FeCo2B2 in P4/mbm / OFR2 / calculated bandgap energy: 0.0 eV
tin(II) sulfide in Imm2 / RPA@r2SCAN (remark: doubtful: it includes the strain energy of another functional's geometry) / formation energy per atom: -0.5 eV atom⁻¹ [experimental value: SnS (herzenbergite, Pnma): formation enthalpy -24 kcal/mol]
PbCa3Se4 in Imma / revTPSS (remark: doubtful: it includes the strain energy of another functional's geometry) / energy difference ΔE with respect to the P4/mmm ordered configuration: 0.159 meV per atom
FeCsF6 in R-3 / HSE06 hybrid DFT / hole effective mass (harmonic mean over directions): 5.804 m_0 / maximum local spin moment: 2.761 μ_B
TaCaO2 in C2/m / r2SCAN meta-GGA / formation energy per atom: -2.2 eV atom⁻¹
CsCN in Pmmn / WC (remark: doubtful) / effective mass of electrons: 1.08 m_0
Ag3Pt2 in I4/mmm / MACE-MPA-0 (machine-learned potential) / lowest ω_opt(Γ) (< 0 if imaginary): 48.00 cm^-1
BaB2O3F2 in P31m / HSE06 hybrid DFT / effective mass of electrons: 1.35 m_0
Nb2TaSiC4 in P3m1, 20% unlike-species pairs, P3m1 ordering / GGA-PBEsol / atomic volume: 13 Å^3/atom
V2S3 in R-3c / LAK / density of states within about 0.2 eV of the Fermi energy: 0.625 states/eV per atom
Ga2AgS3Cl in Cm / GGA-PBEsol / lowest ω_opt(Γ) (< 0 if imaginary): 34.72 cm^-1
Zn3CuO4 in P-43m / PBEsol+SOC / maximum local spin moment: 0.540 μ_B / maximum absolute local orbital moment: 0.140 μ_B
C2P2O6Te2 in C2/c, at 6 GPa / HSE06+D3(BJ) / density of states within about 0.4 eV of the Fermi energy: 0.085 states/eV per atom
Al2In2PAs3 in P3m1 / GGA-PBEsol / effective mass of electrons: 0.07 m_0
Sn6TeSe in Pmm2, under biaxial strain of +1.6% in the (010) plane / HSE06 hybrid DFT / calculated bandgap energy: 0.0 eV
BaAl2ZrO6 in P21/c, +2.4% biaxial strain in the (001) plane / GGA-PBEsol / atomic volume: 14 Å^3/atom
Tl2LaAcTe3Se in Pm / r2SCAN+rVV10 / calculated bandgap energy: 1.6 eV
cyclohexasulfur (sulphur), at 1 GPa / DFT-LDA / lowest ω_opt(Γ) (< 0 if imaginary): 148.4 cm^-1
delafossite cuprous aluminate in R-3m, -2% uniaxial deformation along [0001] / GGA-PBEsol / E_strained − E_unstrained: 7.046 meV per atom / uniaxial stress σ (positive in tension): -10.90 GPa
PdAg2Ba in Cmcm, under biaxial strain of +1.6% in the (100) plane / SG4 / density of states within about 0.2 eV of the Fermi energy: 0.376 states/eV per atom / E_strained − E_unstrained: 1.816 meV per atom / average in-plane stress (tensile positive): 0.898 GPa
AlAu2Ca in P63/mmc / DFT-LDA / density of states within about 0.2 eV of the Fermi energy: 0.370 states/eV per atom
MnVCaP2 in I-4m2 / r2SCAN meta-GGA (remark: doubtful) / formation energy per atom: -1.0 eV atom⁻¹
VBiCl6 in R-3, +2% uniaxial deformation along [0001] / HSE06 hybrid DFT / magnetization M: 0.2 μ_B/atom
HfAg2SeO6 in R3 / HSE06 hybrid DFT / formation energy per atom: -1.3 eV atom⁻¹